{"formula": "hydroxylated m-HfO₂(-111) with 2.3 terminal and 2.3 bridging OH groups per nm²", "case": "band of the antisymmetric C-H stretch of CH3 bonded to Si (mixed with the antisymmetric C-H stretch of CH3 bonded to N; 5 modes per cell) at the reacting site after the step O-H* + SiMe2(NMe2)2 → O-SiMe2(NMe2)* + HNMe2, 1.3 nm² cell", "xc": "rev-vdW-DF2", "remark": "the product may have lower forms", "⟨d⟩ of the stretching bonds [Å]": 1.103}